According to r²SCAN+rVV10, monoclinic CaSnS3 in P2_1/c has a principal EFG component V_zz at the Ca site of 1.74 ×10²¹ V/m², an EFG asymmetry parameter η at the Ca site of 0.33, an absolute value of the nuclear quadrupole coupling constant of calcium of 1.71 MHz, a position of the highest-frequency peak in the calcium NQR spectrum of 0.363 MHz, a principal EFG component V_zz at the Sn site of -11.3 ×10²¹ V/m² and an EFG asymmetry parameter η at the Sn site of 0.37.
At the r2SCAN level, orthorhombic LaRu2C2 in Fddd shows a bare conduction-electron plasma energy E_p of 3.46 eV, a smallest principal value of unscreened ħω_p of 2.61 eV, a lowest bulk plasmon energy of 12.00 eV, a percentage of solar radiation absorbed by an opaque slab of 51 %, a VLT (10 nm film) of 22 % and a spectral extent of optical hyperbolicity of 0.00 eV.
At the r2SCAN level, CaSn3 in P4mm shows a DOS at the Fermi level (SOC included) of 0.22 per eV per atom.
At the HSE06 level, pyrochlore La2Ce2O7 shows a calculated electronic band gap of 4.01 eV.